Task: estimate the r2SCAN+rVV10 result for 1T-PtSe2 in P-3m1, No. 164 (-1% uniaxial strain parallel to [11-20]).
Answer: computed E_gap 0.00 eV
In experiments on PtSe2 (1T, P-3m1), the band gap is 0.62 eV (film, bilayer, scanning tunneling spectroscopy).

Q: What does AM05 give for Sn3Si2 in R3m (+0.8% uniaxial strain along [11-20])?
A: The computed E_gap is 0.00 eV.

Q: What does MN15-L give for triclinic Si4TiZr in P-1, No. 2?
A: The computed E_gap is 0.00 eV.

Q: What does HSE06+D3 give for triclinic C4H6Cl10Ge4 in P-1, No. 2 (+1% uniaxial strain parallel to [010])?
A: The computed E_gap is 5.35 eV.